Compound, Method, Remark, log10 of the desorption rate constant in s⁻¹ at 200 °C, log10 of the desorption rate constant in s⁻¹ at 300 °C, log10 of the desorption rate constant in s⁻¹ at 400 °C
HN(CH3)2(ads) on NbSi2(10-12) with Si termination, detailed balance with unit sticking on rev-vdW-DF2, this method missed its lab check on binding energies, 5.4, 7.3, 8.6